Calculated properties

[DFT-r2SCAN] O vacancy in the near-interface region of SiO2 on polar-face 4H-SiC, a-SiO2, 2.6 Å from interface 1 with the Si-terminated (0001) face of 4H-SiC, 2-Si-bonded site (remark: one site in one model; shallow levels aren't counted): most stable defect charge state at the valence-band edge of 4H-SiC = 2 e, q(E_F = E_C), 4H-SiC = 0.00 e
[DFT-HSE06] near-interface C dangling bond backed by three Si, Al2O3 on 4H-SiC(0001), C-face (000-1) 4H-SiC under study at interface 2 with Al2O3, defect depth 1.1 Å in the 4H-SiC (remark: one site in one model; shallow levels aren't counted): most stable defect charge state at the valence-band edge of 4H-SiC = 0.00 e, q(E_F = E_C), 4H-SiC = -1 e